Q: What does DFT-r2SCAN give for the (100) face of RuW in P4/mmm?
A: The WF is 4.22 eV.

Q: What does DFT-r2SCAN give for the (001) surface of Sc4Ge2O4Te in I4/mmm?
A: The WF is 5.76 eV.

Q: What does DFT-r2SCAN give for the (10-10) face of Tc3MoSc2 in P6_3/mmc?
A: The WF is 3.60 eV.

Task: estimate the DFT-r2SCAN result for the (0001) surface of MgAl2Si2 in P-3m1.
Answer: WF 2.95 eV

Task: estimate the DFT-r2SCAN result for the (101) face of ZnFe in P4/mmm.
Answer: WF 4.71 eV

Q: What does DFT-r2SCAN give for the (111) face of AlGa2Sc in P4/mmm?
A: The WF is 4.32 eV.

Task: estimate the r²SCAN+rVV10 result for the (010) face of AuCs3Br in Ama2.
Answer: WF 2.44 eV

Task: estimate the DFT-r2SCAN result for the (001) surface of Li3Zr3Se4S2 in Fddd.
Answer: WF 3.74 eV

Q: What does DFT-r2SCAN give for the (130) face of W2TaB in Cmcm?
A: The WF is 4.73 eV.

Task: estimate the DFT-r2SCAN result for the (110) face of FeB-type ZrGe.
Answer: WF 3.65 eV

Q: What does DFT-r2SCAN give for the (110) surface of In9O8 in Fm-3m?
A: The WF is 4.30 eV.

Task: estimate the DFT-r2SCAN result for the (001) surface of Tb2Fe17C in C2/m.
Answer: WF 3.76 eV

Q: What does DFT-r2SCAN give for the (110) face of α-ThSi2-type LaSi2 in I4_1/amd?
A: The WF is 3.55 eV.

Task: estimate the DFT-r2SCAN result for the (212) face of Ga2ScGe in P4/mmm.
Answer: WF 3.99 eV

Task: estimate the DFT-r2SCAN result for the (210) face of TaMgBa2O6 in Fm-3m.
Answer: WF 5.24 eV

Task: estimate the DFT-r2SCAN result for the (001) face of Ge2Si5As5 in P2/m.
Answer: WF 5.12 eV

Q: What does r²SCAN+rVV10 give for the (001) face of Ga20Au11K in P4/mmm?
A: The WF is 2.03 eV.

Task: estimate the DFT-r2SCAN result for the (210) face of NiMnAs in Pnma.
Answer: WF 4.44 eV

Task: estimate the r²SCAN+rVV10 result for the (211) surface of NbV2 in Fd-3m.
Answer: WF 4.06 eV

Task: estimate the r²SCAN+rVV10 result for the (001) face of In2CsSb2 in I4/mmm.
Answer: WF 1.85 eV

Q: What does DFT-r2SCAN give for the (22-43) face of TcZr8 in R-3?
A: The WF is 3.28 eV.

Task: estimate the DFT-r2SCAN result for the (0001) surface of LiZnGa in P63/mmc.
Answer: WF 3.23 eV

Task: estimate the DFT-r2SCAN result for the (110) face of GaNiTa in F-43m (spin-restricted).
Answer: WF 4.40 eV

Q: What does DFT-r2SCAN give for the (0001) face of NbInS2 in P-6m2?
A: The WF is 3.79 eV.

Q: What does DFT-r2SCAN give for the (11-20) face of AlCo2Ge2 in P-3m1 (spin-restricted)?
A: The WF is 4.80 eV.

Task: estimate the DFT-r2SCAN result for the (100) surface of OsBeGe in Fdd2.
Answer: WF 4.75 eV

Q: What does DFT-r2SCAN give for the (01-18) face of Mo2VC2 in R-3m?
A: The WF is 4.15 eV.

Q: What does DFT-r2SCAN give for the (11-24) face of BeTaSi in P6_3/mmc?
A: The WF is 4.48 eV.

Q: What does r²SCAN+rVV10 give for the (0001) face of Ge2Se3 in R-3m?
A: The WF is 5.14 eV.

Q: What does DFT-r2SCAN give for the (011) face of CuZrHf in Fmmm?
A: The WF is 3.74 eV.

Task: estimate the r²SCAN+D4 result for the (100) face of AsTeSe4 in C2/m.
Answer: WF 5.54 eV

Task: estimate the DFT-r2SCAN result for the (11-26) face of Cu2SrSi in R-3m.
Answer: WF 3.23 eV